DFT results

- surface-hydroxylated m-ZrO2(-111) (4.5 OH_br/nm²), Si atom (bonded to 3 O and C) of intact adsorbed (3-aminopropyl)triethoxysilane, surface coverage 0.75 nm⁻²: HSE06 ΔSCF on r²SCAN+rVV10 geometries (remark: its lab check passed, but had no case like this; a bond of the surface opens) Si 2p3/2 binding energy (referenced to the vacuum level of the adsorbate-free surface, calibrated to one measured line) 107.14 eV
- amorphous InZnO_x (In/Zn = 1/3), Zn atom (bonded to 4 O; 3.12 Å from the defect) at interstitial H (charge -1; as a hydroxyl; nearest metals Zn at 2.5 Å, Zn at 2.6 Å, Zn at 2.7 Å, Zn at 2.7 Å and In at 2.9 Å): DFT-r2SCAN (remark: not checked against measurements; a learned potential made the glass; it may ionize in a larger cell; metals trap two of the electrons, and in HSE06 such forms are almost never as stable as charge +1; includes a lasting rearrangement of the glass; without the cell's charged background, about 0.2 eV higher per unit of positive charge; with the core hole its sign may differ) Zn 1s BE shift (initial state only) vs. mean Zn BE of the defect-free film -0.28 eV, change in the atom's initial-state Zn 1s binding energy on introducing the defect 0.05 eV
- hydrogenated amorphous silicon, with 10% H (modelled as H12Si108), reaction Si-H + H2S → Si-SH + H2 of one molecule with one Si-H bond, at one 1.5 Å bond picked as typical, with the attacked Si bonded to 1 H and 3 Si, and the leaving H to 1 Si: transition-state theory on r²SCAN+rVV10 (remark: not checked against measurements; a learned potential made the glass; other bonds change too; some cells of the glass have a lower form; may be several orders of magnitude too high; no tunnelling or back reaction) log10(r/s⁻¹) for the per-bond rate r at 25 °C and an equilibrium gas pressure of 1 bar -27.0
- titanium(IV) carbide (TiC) (#225), I in an interstitial position (I_i), lowest-energy site, I kicks out C and occupies its site, I coordinated by 6 Ti and 13 C, host C displaced off-lattice, I referenced to gas-phase I2: RPBE on rescaled r²SCAN geometries (remark: not checked against measurements; the small cell strains the interstitial, raising its energy) E_sol (no ZPE) 9.41 eV, heat of solution with the ZPE correction calculated in r2SCAN 9.45 eV
- bare (111)-oriented copper surface, O atom (bonded to H and O, and to Cu of the surface) of intact adsorbed HO2, surface coverage 1.14 nm⁻²: RPBE ΔSCF on r²SCAN+rVV10 geometries (remark: not checked against measurements; at best metastable, as a reacted form is lower) XPS chemical shift of O 1s vs. O bonded to 2 H in H2O(g) (adsorbate-free surface work function added) -3.40 eV
- third transition state in the aqueous cleavage of the Si-N bond of SiCl(OH)2-NHSiH3 (a cluster model of nitride with leftover Cl) by water (helped by NH3), 3 further explicit waters, etchant at 1 mol/L, associative path; at this point: Si-N breaks and H transfer: B3LYP-D4/C-PCM length of the Si–N bond to the leaving group 2.476 Å, imaginary-mode frequency νi (magnitude) 175 1/cm
- oxidation of the Si-Si bond in the silicon cluster model SiH(SiH3)(OH)-SiH3 by aqueous H2O2/HCl, 1 mol dm⁻³ preassociated etchant, 3 further water molecules treated explicitly, oxidation in more than one elementary step: ωB97M-V/SMD//B3LYP-D4 (remark: this method missed its lab check) reactant complex (RC) electronic energy relative to infinitely separated reactants -42.6 kJ/mol, electronic energy of TS1 (Si–O bond formation and 2 H transfers) relative to the separated reactants 5.2 kJ/mol, electronic energy ΔE of the addition intermediate referenced to the free reactants -14.4 kJ/mol, electronic energy of the second transition state relative to the separated reactants (2 Si-O bonds form, Si-Si breaks, O-O breaks and H transfer) 54.8 kJ/mol, electronic energy of the product complex relative to the isolated reactants -585.4 kJ/mol
- amorphous In-Zn oxide (In:Zn = 1:1), O atom (bonded to 1 In and 3 Zn; 2.96 Å from the defect) at an O vacancy holding one H (charge -1; as H on metal; the missing O was bonded to 1 In and 2 Zn; nearest metals Zn at 1.7 Å, Zn at 1.9 Å, In at 2.1 Å, Zn at 3.3 Å and Zn at 3.5 Å): HSE06 on r²SCAN geometries (remark: such values missed their lab check; a learned potential made the glass; it may ionize in a larger cell; metals trap two of the electrons, and in HSE06 such forms are almost never as stable as charge +1) ¹⁷O quadrupolar coupling constant C_Q -2.35 MHz
- O₂Si-back-bonded Si dangling bond near the SiO2/Si(110) interface, 1.4 Å into the amorphous SiO2 from interface 1, total charge 0, reaction: Si-H + NH3 → Si-NH2 + H2: DFT-r2SCAN (remark: one path at one site in one model; an end point may not be fully relaxed; not checked against measurements) energy of the reaction end point, taking the isolated charge-neutral passivated site plus NH3(g) as zero -0.39 eV
- Hf at the Σ13 (431)[-111] symmetric tilt grain boundary in bcc Mo, one solute atom per 1.01 nm²: DFT-PBEsol (remark: the same calculation in r2SCAN missed its lab check) energy change on moving the solute from a substitutional site in bulk Mo to the most stable segregation site -0.70 eV
- amorphous SrTiO3, reaction Ti-O + H2 → Ti-H + H-O of one molecule with one Ti-O bond, at one 1.79 Å bond picked for a low transition state, with the attacked Ti bonded to 5 O, and the leaving O to 1 Ti and 3 Sr at angles of 108°, 119° and 131° to the bond: r²SCAN+rVV10 (remark: not checked against measurements; a learned potential made the glass; other bonds change too; the search is unsure in glasses with a metal) relative energy ΔE of the reactant complex (free gas + empty glass = 0) 0.35 eV
- alpha-quartz SiO2 (P3221), interstitial K, charge 0, spin 1/2, about C1 symmetry, nucleus: O with 2 Si at 1.60 to 1.75 Å and 1 K at 2.76 Å, 1.75 Å from the atom with the most spin: DFT-HSE06 (remark: this charge is never the stable one) ¹⁷O isotropic hyperfine coupling constant -116 MHz, ¹⁷O dipolar hyperfine coupling T (A∥ = a_iso + 2T) -19.0 MHz, eQV_zz/h at the ¹⁷O nucleus -4.01 MHz, ηQ 0.79, local spin population from Voronoi analysis 0.132 electrons, s contribution to the site's PAW-sphere spin magnetisation 0.013 electrons
- gas-phase reaction Si(CH3)3(NHSi(CH3)3) + SiCl(OSiH3)3 → SiCl(CH3)3 + Si(CH3)3(NHSi(OSiH3)3), second reactant: a molecular model of a chloride; surface modeled: silica: transition-state theory with Eckart tunneling on ωB97M-V//ωB97X-D3(BJ) (remark: not checked against measurements; part of the path wasn't followed, so the barrier may be higher) log10 k at 100 °C (high-pressure limit, k in cm³ molecule⁻¹ s⁻¹) -29.6, log10 k at 200 °C (high-pressure limit, k in cm³ molecule⁻¹ s⁻¹) -27.3, log10 k at 300 °C (high-pressure limit, k in cm³ molecule⁻¹ s⁻¹) -25.7, log10 k at 400 °C (high-pressure limit, k in cm³ molecule⁻¹ s⁻¹) -24.6
- cleavage of the Si-N bond of SiF3-N(SiH3)2, a silicon nitride model cluster, by H₂O with acetic acid assistance in water, with 3 extra explicit water molecules and 1 M etchant, via an associative route: ωB97M-V/SMD//B3LYP-D4 (remark: this method missed its lab check) reactant complex (RC) electronic energy relative to infinitely separated reactants -35.5 kJ/mol, electronic energy of the first transition state (Si-O bond formation) relative to the separated reactants -33.0 kJ/mol, electronic energy of the first intermediate (adduct) relative to the separated reactants -51.4 kJ/mol, electronic energy of TS2 (H transfer) relative to the separated reactants -51.2 kJ/mol, INT2 (adduct) electronic energy relative to infinitely separated reactants -63.5 kJ/mol, electronic energy of the hydrogen-transfer transition state (TS3) referenced to the infinitely separated reactants -33.0 kJ/mol
- gallium mononitride (GaN), vacancy–P complex (V_N–P_N), spin state with total moment 1 μB for defect charge +2 and 0 μB for defect charge +1: DD-r²SCAN (remark: one charge is never the lowest (negative U); such barriers missed their lab check, and real ones can be far lower) classical electron-capture energy barrier from the crossing of the configuration-coordinate curves, initial charge +2 1.34 eV, ΔEb for e⁻ capture (Marcus), initial charge state +2 1.53 eV, classical barrier to hole trapping by the defect in charge state +1, from configuration-coordinate curves 0.00 eV, Marcus barrier height for hole trapping at the defect with charge +1 0.01 eV
- h-boron nitride (#194), N-on-B antisite (N_B), at the measured lattice, charge -1, spin 1/2, about Cs symmetry, nucleus: B with 3 N at 1.42 to 1.45 Å, 5.25 Å from the atom with the most spin, mean of 2 alike: DD-PBE0 on HSE06 geometries (remark: a lower, rearranged state exists) a_iso(¹¹B) 0.83 MHz, ¹¹B anisotropic hyperfine constant b (A∥ = a + 2b) 0.24 MHz, CQ(¹¹B) 3.72 MHz, local spin population from Voronoi analysis 0.002 electrons
- grain boundary diffusion of B along the Σ5 (210)[001] symmetric tilt grain boundary in fcc Rh: RPBE (remark: the same calculation in r2SCAN missed its lab check) Em of interstitial B along [001] 1.32 eV, Em of interstitial B along [1-20] 1.83 eV
- surface reaction Ru(CH2CHCHCH2)(CO)3_ads → Ru(CH2CHCHCH)(CO)3_ads + H_ads on Ru(0001) with 7.5 × 10¹⁴ cm⁻² of preadsorbed CO, periodic surface cell of 1.59 square nanometres: r²SCAN+rVV10//rev-vdW-DF2 (remark: the same calculation in rev-vdW-DF2 missed its lab check on clean surfaces' barriers; it binds differently on the clean surface) transition-state destabilization relative to the clean surface, both energies referenced to the gas (positive = less stable) 1.76 eV
- monoclinic P21/c HfO2 co-doped with Mg (6.25%) and W (6.25%) on the cation sublattice, fully relaxed Hf28Mg2W2O64 supercell, one special quasi-random structure: DFT-HSE06 (remark: not checked against measurements) calculated VBM–CBM gap (counting any defect levels) 3.95 eV
- 4H-SiC(0001) surface with 1 ML OH (one per outermost Si atom), ordered monolayer of the silanetriol C6H3F5O3Si (O-H* + R-Si(OH)3 → O-Si(OH)2R* + H2O, R = pentafluorophenyl), molecules packed at 3.49 per nm², 2 to a cell: rev-vdW-DF2 (remark: this kind of calculation missed its lab check; on the hexagonally stacked one of this polytype's two terraces; the silanes aren't cross-linked) SAM thickness (uncoated surface's top atom to molecules' top atom, H atoms excluded) 6.5 Å
- hydroxylated alpha-Al2O3 (1-102) carrying 4.1 × 10¹⁴ terminal and 4.1 × 10¹⁴ bridging OH per cm², band of the O-H stretch of OH bonded to Al and Hf (the lower in wavenumber of 2 such; one mode per cell) at the reacting site after the step O-H* + HfCl4 → O-HfCl3* + HCl, slab model with a cell area of 1.2 nm²: rev-vdW-DF2 (remark: such values missed their lab check in r2SCAN+rVV10; the product may have lower forms) harmonic normal-mode frequency 3558 1/cm
- initially bare MgO(100), after replacing 11.4 O per nm² by S, 1.41 nm² cell: r²SCAN+rVV10 (remark: a rebuilt layer, which a real surface needn't reach; from a provisional projection; the slab may be too thin) pre-modification mean ICOHP of the back bonds to O that survive, at surface Mg that becomes bonded to 1 added S -1.41 eV, post-modification mean ICOHP of surviving back bonds to O at surface Mg bonded to 1 added S -1.41 eV
- InGaZnO4 in the amorphous phase, Ga atom (bonded to 4 O; 2.88 Å from the defect) at an O vacancy with one H 2.7 Å away (charge -1; as H on metal; the missing O was bonded to 1 In and 2 Zn; the metals nearest to the vacant site are Zn at 1.2 Å, Zn at 1.8 Å, In at 2.3 Å, Ga at 2.9 Å and Ga at 2.9 Å): LAK on r²SCAN geometries (remark: such values missed their lab check; a learned potential made the glass; metals trap two of the electrons, and in HSE06 such forms are almost never as stable as charge +1) NQCC C_Q for Ga-71 18.3 MHz
- interstitial Rh in amorphous Ta2O5, q = +2, mean over supercells: HSE06 on r²SCAN geometries (remark: not checked against measurements; a learned potential made the glass) activation barrier for moving 10 Å from the ground-state site 1.82 eV
- substitutional B on the Ni site in amorphous Ni60Nb40, averaged over sites: PBEsol on r²SCAN geometries (remark: the same calculation in r2SCAN missed its lab check; a learned potential made the glass; some hops differ from the host atom's; only 2 sites gave a value; sites were chosen for an easy hop of the host's atom) vacancy-hop activation energy relative to Ni self-diffusion (migration barrier difference minus binding energy) 0.07 eV
- gaseous Pt(NH2)(acac)⁻, anion of: (acetylacetonato)(amido)platinum: ωB97M-V//ωB97X-D3(BJ) ground state multiplicity M 2
- monoclinic hafnium(IV) oxide (#14), W–Al complex (W_Hf–Al_Hf), charge 0, spin 1/2, about C1 symmetry, nucleus: Hf with 7 O at 2.02 to 2.24 Å, 3.38 Å from the atom with the most spin: DFT-HSE06 (remark: hardly checked against measurements for such a metal; the isotropic part lacks core polarization) A_iso(¹⁷⁷Hf) 29.9 MHz, ¹⁷⁷Hf anisotropic hyperfine parameter b (A∥ = a + 2b) 1.06 MHz
- amorphous Si2N2O with NH2, OH and NH surface densities of 1.7, 3.4 and 3.4 nm⁻², respectively, etch step (*NH)(*O)SiF2 + HF(g) + NH3(g) → (*NH)SiF3 + *OH + NH3(g) (HF breaking the Si-O back bond, with NH3 as the proton's relay; once the site has reacted with 1 HF), at the Si initially bonded to F at 1.58 and 1.60 Å, O at 1.62 Å and N at 1.68 Å, breaking its 1.62 Å bond, 1.18 nm² cell: HSE06-D3(BJ)//r²SCAN+rVV10 (remark: r2SCAN+rVV10 missed its lab check on barriers; a higher saddle may lie on the way; its edge-sharing tetrahedra may be unusually reactive; one patch of a glass that a learned potential made; one site of one small amorphous model; the surface is metastable, as it has a lower form) transition-state energy relative to the separated reactants 0.26 eV, reverse barrier height measured from the adsorbed product state 0.88 eV
- reaction Al(N(CH3)2)2(Me-amd)* → Al(N(CH3)2)(Me-amd)* + N(CH3)2* on Al/Cu-terminated θ-CuAl2(101), Me-amd: N,N'-dimethylacetamidinate: RPBE//rev-vdW-DF2 activation energy from the adsorbed reactant 0.41 eV, transition-state level on the energy profile, with the gas-phase reactant as zero 0.28 eV
- gas-phase CH3OH activation by Ir(CH2CHCH2)(CO)2 through oxidative addition to yield IrH(CH2CHCH2)(CH3O)(CO)2: transition-state theory with Eckart tunneling on PBE0-D3(BJ)//ωB97X-D3(BJ) (remark: the same calculation in ωB97M-V missed its lab check on rates; may be far slower at low pressure) log10 k at 100 °C (high-pressure limit, k in cm³ molecule⁻¹ s⁻¹) -33.2, log10 k at 200 °C (high-pressure limit, k in cm³ molecule⁻¹ s⁻¹) -29.4, log10 k at 300 °C (high-pressure limit, k in cm³ molecule⁻¹ s⁻¹) -26.8, log10 k at 400 °C (high-pressure limit, k in cm³ molecule⁻¹ s⁻¹) -24.9
- amorphous In-Ga-Zn oxide (In:Ga:Zn = 1:4:1), O atom (neighbours Ga at 1.88 Å (which has 4 O), Ga at 1.93 Å (4 O), In at 2.31 Å (6 O); 2.22 Å from the defect) at an O vacancy (charge +2; the missing O was bonded to 1 Ga and 2 Zn; nearest metals Ga at 2.2 Å, Zn at 2.4 Å, Zn at 2.6 Å, Ga at 3.2 Å and Ga at 3.5 Å): r²SCAN with half a core hole (remark: such values missed their lab check; a learned potential made the glass; includes a lasting rearrangement of the glass) O K-edge XAS onset shift vs. the same atom in the defect-free structure -0.25 eV, O K-edge absorption centroid shift relative to the same atom without the defect 0.13 eV
- orthorhombic Pmc2₁ MgZnO2 with Sb at 1.3×10²¹ cm⁻³ on 6.25% of Mg sites, ordered (non-random) alloy, ordered array of neutral dopants, undoped-host r2SCAN cell, site point group Cs, SOC off: TASK on r²SCAN geometries (remark: not checked against measurements; another form is close in energy, and other methods may prefer it) calculated average energy of the next-to-lowest dopant band within the band gap, referenced to the valence-band maximum 0.75 eV, calculated onset of the second-lowest impurity band in the band gap above the VBM 0.68 eV, calculated upper edge of the second-lowest dopant-induced band in the band gap above the valence-band maximum 0.76 eV, fraction of states filled in the second-lowest impurity band in the band gap 100 %, second-lowest in-gap impurity-band weight on Sb 23 %, share on Sb's neighbours of the second-lowest impurity band in the gap 57 %